Simulation summary

[r²SCAN] polar orthorhombic (Pca21) Hf0.75Zr0.25O2 with Ba on 6.25% of the cation sites and compensating vacancies on 3.12% of the O sites, stress-free, one quasi-random Hf23Zr7Ba2O62 cell, uniform polarization reversal with oxygen crossing the cation planes, through Pbcm (remark: not checked against measurements): polarisation switching barrier = 138.9 meV per formula unit, energy of the switched state relative to the initial state, with the dopant sites unchanged = -3.3 meV per formula unit, Psp (half the switching charge along c) = 62.2 μC/cm2
[LDA] polar o-HfO2 co-doped on the cation sublattice with La (3.12%) and V (3.12%), stress-free, one quasi-random Hf30LaVO64 cell, uniform polarization reversal through the tetragonal structure (remark: not checked against measurements; the tetragonal structure is distorted): polarisation switching barrier = 51.3 meV per formula unit, energy of the switched state relative to the initial state, with the dopant sites unchanged = -9.2 meV per formula unit, Psp (half the switching charge along c) = 53.3 μC/cm2
[LDA] wurtzite GaN co-doped with Mg (8.33% of cation sites) and Zr (8.33% of cation sites), (0001) film at +2% biaxial strain, one quasi-random Ga40Mg4Zr4N48 cell, uniform polarization reversal through the layered hexagonal structure (remark: not checked against measurements): polarisation switching barrier = 334.6 meV per formula unit, energy of the switched state relative to the initial state, with the dopant sites unchanged = 1.2 meV per formula unit, Psp (half the switching charge along c) = 119.0 μC/cm2
[PBEsol] polar o-Hf0.5Zr0.5O2 co-doped on the cation sublattice with La (12.5%) and W (6.25%), stress-free, one quasi-random Hf13Zr13La4W2O64 cell, uniform polarization reversal through the tetragonal structure (remark: not checked against measurements): polarisation switching barrier = 11.8 meV per formula unit, energy of the switched state relative to the initial state, with the dopant sites unchanged = -4.0 meV per formula unit, Psp (half the switching charge along c) = 40.5 μC/cm2
[HSE06 on r2SCAN+rVV10 geometries] wurtzite AlN co-doped with Ca (8.33% of cation sites) and Ti (8.33% of cation sites), (0001) film at +2% biaxial strain, one quasi-random Al40Ca4Ti4N48 cell, uniform polarization reversal through the layered hexagonal structure (remark: not checked against measurements): polarisation switching barrier = 232.0 meV per formula unit
[HSE06 on r2SCAN+rVV10 geometries] polar orthorhombic (Pca21) HfO2 with La on 12.5% of the cation sites and compensating vacancies on 3.12% of the O sites, with the dopants clustered on neighbouring sites, stress-free, Hf28La4O62 cell, uniform polarization reversal with oxygen crossing the cation planes, through Pbcm (remark: not checked against measurements; the polar phase is strongly distorted): polarisation switching barrier = 255.1 meV per formula unit
[LDA] ZrO2, polar orthorhombic phase (Pca21), (011) film at 0% biaxial strain, uniform polarization reversal through the tetragonal structure (remark: not checked against measurements): polarisation switching barrier = 41.8 meV per formula unit, Psp (half the switching charge along c) = 56.4 μC/cm2
[r2SCAN+rVV10] wurtzite-structure Al0.75Sc0.25N with 6.25% cation-site occupancy by silicon and 2.08% charge-compensating metal-site vacancies, (0001) film at +1% biaxial strain, one quasi-random Al32Sc12Si3N48 cell, lowest unconstrained path found for polarization reversal in 48 formula units (remark: not checked against measurements): polarisation switching barrier = 63.4 meV per formula unit
[r2SCAN+rVV10] wurtzite ZnO with Na on 4.17% of the cation sites and In on 4.17% of the cation sites, stress-free, one quasi-random Zn44Na2In2O48 cell, lowest unconstrained path found for polarization reversal in 48 formula units (remark: not checked against measurements): polarisation switching barrier = 58.5 meV per formula unit
[HSE06 on r2SCAN+rVV10 geometries] polar o-Hf0.5Zr0.5O2 co-doped on the cation sublattice with Ca (6.25%) and Ta (12.5%), stress-free, one quasi-random Hf13Zr13Ta4Ca2O64 cell, uniform polarization reversal with oxygen crossing the cation planes, through Pbcm (remark: not checked against measurements): polarisation switching barrier = 171.7 meV per formula unit
[r²SCAN] wurtzite-type GaN with iron substituted on 4.17% of the cation sites, stress-free, one quasi-random Ga46Fe2N48 cell, lowest unconstrained path found for polarization reversal in 48 formula units (remark: not checked against measurements): polarisation switching barrier = 117.1 meV per formula unit
[r²SCAN] Hf0.5Zr0.5O2 (Pca2₁) doped with Sn at 6.25% of the cation sublattice, (111) film at -2% biaxial strain, one quasi-random Hf15Zr15Sn2O64 cell, uniform polarization reversal with the polar and spacer layers swapping roles (remark: not checked against measurements): polarisation switching barrier = 42.9 meV per formula unit, energy of the switched state relative to the initial state, with the dopant sites unchanged = -0.3 meV per formula unit, Psp (half the switching charge along c) = 54.9 μC/cm2
[PBEsol] wurtzite ZnO with Ca on 25% of the cation sites, (0001) film at +1% biaxial strain, one quasi-random Zn36Ca12O48 cell, uniform polarization reversal through the layered hexagonal structure (remark: not checked against measurements): polarisation switching barrier = 130.9 meV per formula unit, energy of the switched state relative to the initial state, with the dopant sites unchanged = 4.6 meV per formula unit, Psp (half the switching charge along c) = 66.9 μC/cm2
[r²SCAN] wurtzite AlN with Mg on 16.7% of the cation sites and Zr on 16.7% of the cation sites, (0001) film at 0% biaxial strain, one quasi-random Al32Mg8Zr8N48 cell, uniform polarization reversal through the layered hexagonal structure (remark: not checked against measurements): polarisation switching barrier = 263.1 meV per formula unit, energy of the switched state relative to the initial state, with the dopant sites unchanged = -5.7 meV per formula unit, Psp (half the switching charge along c) = 115.2 μC/cm2
[r²SCAN] Hf0.25Zr0.75O2 (Pca2₁) doped with Si at 3.12% of the cation sublattice, stress-free, one quasi-random Zr24Hf7SiO64 cell, uniform polarization reversal through the tetragonal structure (remark: not checked against measurements): polarisation switching barrier = 12.5 meV per formula unit, energy of the switched state relative to the initial state, with the dopant sites unchanged = -0.6 meV per formula unit, Psp (half the switching charge along c) = 45.4 μC/cm2
[LDA] wurtzite Al0.75Sc0.25N co-doped with Mg (2.08% of cation sites) and Hf (2.08% of cation sites), stress-free, one quasi-random Al34Sc12HfMgN48 cell, uniform polarization reversal through the layered hexagonal structure (remark: not checked against measurements): polarisation switching barrier = 69.8 meV per formula unit, energy of the switched state relative to the initial state, with the dopant sites unchanged = 6.5 meV per formula unit, Psp (half the switching charge along c) = 114.3 μC/cm2
[PBEsol] polar orthorhombic (Pca21) ZrO2 with Ce on 12.5% of the cation sites, (111) film at 0% biaxial strain, one quasi-random Zr28Ce4O64 cell, uniform polarization reversal with the polar and spacer layers swapping roles (remark: not checked against measurements): polarisation switching barrier = 22.2 meV per formula unit, energy of the switched state relative to the initial state, with the dopant sites unchanged = 4.7 meV per formula unit, Psp (half the switching charge along c) = 47.5 μC/cm2
[LDA] Al-doped polar orthorhombic Hf0.5Zr0.5O2 (Pca2₁) with Al on 6.25% of cation sites and charge-compensating vacancies on 1.56% of O sites, (001) film at +1% biaxial strain, one quasi-random Hf15Zr15Al2O63 cell, uniform polarization reversal with oxygen crossing the cation planes, through Pbcm (remark: not checked against measurements): polarisation switching barrier = 144.2 meV per formula unit, energy of the switched state relative to the initial state, with the dopant sites unchanged = 10.6 meV per formula unit, Psp (half the switching charge along c) = 71.6 μC/cm2
[r2SCAN+rVV10] wurtzite GaN with In on 16.7% of the cation sites, (0001) film at +1% biaxial strain, one quasi-random Ga40In8N48 cell, uniform polarization reversal through the layered hexagonal structure (remark: not checked against measurements): polarisation switching barrier = 503.8 meV per formula unit, energy of the switched state relative to the initial state, with the dopant sites unchanged = 0.1 meV per formula unit, Psp (half the switching charge along c) = 124.9 μC/cm2
[r2SCAN+rVV10] Nd-doped polar orthorhombic HfO2 (Pca2₁) with Nd on 6.25% of cation sites and charge-compensating vacancies on 1.56% of O sites, (001) film at -2% biaxial strain, one quasi-random Hf30Nd2O63 cell, lowest unconstrained path found for polarization reversal in 32 formula units (remark: not checked against measurements): polarisation switching barrier = 30.1 meV per formula unit
[r2SCAN+rVV10] polar orthorhombic (Pca21) Hf0.5Zr0.5O2 with La on 6.25% of the cation sites and Cl on 3.12% of the anion sites, stress-free, one quasi-random Hf15Zr15La2O62Cl2 cell, uniform polarization reversal through the tetragonal structure (remark: not checked against measurements; the tetragonal structure is distorted): polarisation switching barrier = 90.7 meV per formula unit, energy of the switched state relative to the initial state, with the dopant sites unchanged = 40.4 meV per formula unit, Psp (half the switching charge along c) = 52.1 μC/cm2
[HSE06 on r2SCAN+rVV10 geometries] wurtzite AlN with Sb on 8.33% of the cation sites, stress-free, one quasi-random Al44Sb4N48 cell, lowest unconstrained path found for polarization reversal in 48 formula units (remark: not checked against measurements; may not be the barrier out of the starting state; the saddle is unconfirmed): polarisation switching barrier = 76.2 meV per formula unit
[LDA] wurtzite GaN with Be on 12.5% of the cation sites and Hf on 12.5% of the cation sites, stress-free, one quasi-random Ga36Be6Hf6N48 cell, uniform polarization reversal through the layered hexagonal structure (remark: not checked against measurements): polarisation switching barrier = 321.8 meV per formula unit, energy of the switched state relative to the initial state, with the dopant sites unchanged = -1.3 meV per formula unit, Psp (half the switching charge along c) = 129.2 μC/cm2
[HSE06 on r2SCAN+rVV10 geometries] polar orthorhombic (Pca21) HfO2 with Ba on 6.25% of the cation sites and compensating vacancies on 3.12% of the O sites, (111) film at +2% biaxial strain, one quasi-random Hf30Ba2O62 cell, uniform polarization reversal with oxygen crossing the cation planes, through Pbcm (remark: not checked against measurements): polarisation switching barrier = 167.9 meV per formula unit
[r2SCAN+rVV10] Gd-doped polar orthorhombic HfO2 (Pca2₁) with Gd on 12.5% of cation sites and charge-compensating vacancies on 3.12% of O sites, (001) film at -2% biaxial strain, one quasi-random Hf28Gd4O62 cell, uniform polarization reversal with the polar and spacer layers swapping roles (remark: not checked against measurements; includes an atom's hop to another site): polarisation switching barrier = 56.6 meV per formula unit, energy of the switched state relative to the initial state, with the dopant sites unchanged = 48.0 meV per formula unit, Psp (half the switching charge along c) = 46.4 μC/cm2
[r2SCAN+rVV10] w-AlN with Mg at 12.5% of the metal sites and charge-balancing vacancies at 4.17% of the N sites, stress-free, one quasi-random Al42Mg6N46 cell, lowest unconstrained path found for polarization reversal in 48 formula units (remark: not checked against measurements): polarisation switching barrier = 72.0 meV per formula unit
[HSE06 on r2SCAN+rVV10 geometries] polar o-ZrO2 co-doped on the cation sublattice with Ba (3.12%) and W (3.12%), stress-free, one quasi-random Zr30BaWO64 cell, lowest unconstrained path found for polarization reversal in 32 formula units (remark: not checked against measurements): polarisation switching barrier = 9.5 meV per formula unit
[r2SCAN+rVV10] polar orthorhombic (Pca21) HfO2 with Mg on 6.25% of the cation sites and compensating vacancies on 3.12% of the O sites, (001) film at -2% biaxial strain, one quasi-random Hf30Mg2O62 cell, lowest unconstrained path found for polarization reversal in 32 formula units (remark: not checked against measurements): polarisation switching barrier = 37.2 meV per formula unit
[LDA] wurtzite Al0.75Sc0.25N with Zr on 6.25% of the cation sites and compensating vacancies on 2.08% of the cation sites, (0001) film at 0% biaxial strain, one quasi-random Al32Sc12Zr3N48 cell, uniform polarization reversal through the layered hexagonal structure (remark: not checked against measurements): polarisation switching barrier = 156.8 meV per formula unit, energy of the switched state relative to the initial state, with the dopant sites unchanged = 9.6 meV per formula unit, Psp (half the switching charge along c) = 99.4 μC/cm2
[PBEsol] wurtzite GaN with Mg on 16.7% of the cation sites and Si on 16.7% of the cation sites, (0001) film at -2% biaxial strain, one quasi-random Ga32Mg8Si8N48 cell, uniform polarization reversal through the layered hexagonal structure (remark: not checked against measurements): polarisation switching barrier = 591.4 meV per formula unit, energy of the switched state relative to the initial state, with the dopant sites unchanged = 2.3 meV per formula unit, Psp (half the switching charge along c) = 142.6 μC/cm2
[HSE06 on r2SCAN+rVV10 geometries] polar o-HfO2 co-doped on the cation sublattice with Ba (3.12%) and Mo (3.12%), stress-free, one quasi-random Hf30BaMoO64 cell, uniform polarization reversal through the tetragonal structure (remark: not checked against measurements): polarisation switching barrier = 40.1 meV per formula unit
[PBEsol] wurtzite GaN co-doped with Sr (8.33% of cation sites) and Hf (8.33% of cation sites), stress-free, one quasi-random Ga40Sr4Hf4N48 cell, uniform polarization reversal through the layered hexagonal structure (remark: not checked against measurements): polarisation switching barrier = 355.4 meV per formula unit, energy of the switched state relative to the initial state, with the dopant sites unchanged = 18.6 meV per formula unit, Psp (half the switching charge along c) = 123.0 μC/cm2